Calculated properties

crystal; symmetry; case; method; Seebeck coefficient with 10²¹ electrons per cm³ at 600 K from the bands alone [μV/K]; conductivity mass with 10²¹ electrons per cm³ at 600 K [mₑ]; complexity factor with 10²¹ electrons per cm³ at 600 K; peak power factor with electrons at 600 K for 10 fs [μW/(cm K²)]; peak power factor with electrons at 600 K for 10 fs along the best axis [μW/(cm K²)]; ratio of the best axis's peak power factor with electrons at 600 K to the worst axis's at that doping
Ba3SnTe4; Pmm2; temperature: 600, bands: hse06, doping: 21; Boltzmann transport at a constant relaxation time (r2SCAN's bands fitted to HSE06's, with spin-orbit coupling); -102; 0.52; 6.7; 59.6; 127.8; 8.0
arsenic(II) sulfide; I-42m; temperature: 600, bands: hse06, doping: 21; Boltzmann transport at a constant relaxation time (r2SCAN's bands fitted to HSE06's, with spin-orbit coupling); -103; 1.52; 1.4; 19.7; 43.6; 4.1